Q: What does GGA-PBEsol give for Cr5Al2CN2 (space group R-3m, No. 166) (nonmagnetic calculation)?
A: The atomic volume is 10 Å³ per atom.

Task: estimate the HSE06+D3(BJ) result for HoSCl (space group Pmmn, No. 59).
Answer: largest local magnetic moment (spin contribution) 3.950 Bohr magnetons